DFT results

r²SCAN+U gives ScCoCsF6 (C2/m, #12) a magnetic moment of 0.00 Bohr magnetons per atom. r²SCAN predicts that Cr2Pd4Au3 (C2/m) has a magnetic moment of 0.00 Bohr magnetons per atom. r²SCAN+rVV10 predicts that RuBr2Cl2 (Cmmm, #65) has a magnetic moment of 0.00 Bohr magnetons per atom. r²SCAN predicts that L21 AlCrCo2 has a magnetic moment of 0.75 Bohr magnetons per atom. As measured, it has a saturation moment per atom of 0.388 μB. r²SCAN+U gives Cr4Mn3AcO12 (Im-3, #204) a magnetic moment of 0.00 Bohr magnetons per atom. r²SCAN gives CrRh2O6 (P42/mnm) a magnetic moment of 0.01 Bohr magnetons per atom. r²SCAN gives Au5RhZr6 (C2/m, #12) a magnetic moment of 0.00 Bohr magnetons per atom. r²SCAN gives AgSeO4 (C2/c, #15) a magnetic moment of 0.17 Bohr magnetons per atom. r²SCAN+U+rVV10 predicts that MnN2H6Br2 (C2/m, #12) has a magnetic moment of 0.00 Bohr magnetons per atom. r²SCAN+rVV10 predicts that Pu4PI5 (C2/m, #12) has a magnetic moment of 2.40 Bohr magnetons per atom. r²SCAN+rVV10 predicts that PuCrO6 (C2, #5) has a magnetic moment of 0.25 Bohr magnetons per atom. r²SCAN predicts that AlGaCr4 (P4/mmm, #123) has a magnetic moment of 0.01 Bohr magnetons per atom.